crystal & space group & case & method & remark & result \\
\hline
orthorhombic magnesium hafnium titanium oxide (MgHfTiO$_{5}$) & Cmc2$_{1}$ & - & DFT (r2SCAN) & - & lattice constant a 3.862 Å; lattice constant b 9.996 Å; lattice constant c 10.14 Å; density 5.611 g/cm³; mean distance to the nearest neighbour 1.944 Å; mean distance from Mg to its 6 nearest neighbours 2.108 Å \\
TaRu & Cmmm & (010) surface, 10.1 Å film & PET-OMat-S (machine-learned potential) & - & surface energy 2.70 J/m² \\
C38-type MnAlGe & - & substitutional cobalt impurity at the aluminum site, sublattice concentration 1/8 & DFT-PBEsol & - & density of states within about 0.4 eV of the Fermi level 0.546 states/eV per atom; spin polarisation near the Fermi level -26.47 %; net spin moment of the cell 16.35 μB; largest spin moment on one atom 1.972 μB \\
TiMnSb & P63/mmc & (11-20) surface, 4.5 Å film & DFT-PBEsol & doubtful & density of states within about 0.2 eV of the Fermi level 0.866 states/eV per atom; spin polarisation near the Fermi level -21.32 %; largest spin moment on one atom 3.030 μB \\
(100) orthorhombic Y-Sc-Ag compound YScAg$_{4}$ surface & Cmmm & thickness t = 7.6 Å & HISS & - & density of states within about 0.2 eV of the Fermi level 0.595 states/eV per atom \\
orthorhombic zinc aluminum gallium selenide (ZnAlGaSe$_{4}$) & Imma & - & DFT-PBEsol & - & formation energy -0.65 eV per atom \\
Ti2RhC & R-3m & (11-20) surface, 5.9 Å film & DFT (r2SCAN) & - & mean distance to the nearest neighbour 2.175 Å; distance between the film's outermost nuclei 4.500 Å; shortest distance between two atoms 2.041 Å \\
orthorhombic Mg-Cd-Y-Ag compound Mg$_{4}$Cd$_{2}$Y$_{3}$Ag$_{3}$ & Imm2 & - & DFT-PBEsol & - & formation energy -0.24 eV per atom \\